amorphous InGaZnO4 quenched at 3 K/ps, Zn atom (bonded to 5 O; 2.36 Å from the defect) at an O vacancy holding one H (charge +1; as H on metal; the missing O was bonded to 1 In, 1 Ga and 1 Zn; nearest metals In at 1.7 Å, Ga at 2.1 Å, Zn at 2.2 Å, Zn at 2.8 Å and Ga at 3.0 Å) by LAK on r2SCAN geometries (remark: such values missed their lab check; a learned potential made the glass) → nuclear quadrupole coupling constant C_Q of ⁶⁷Zn -15.8 MHz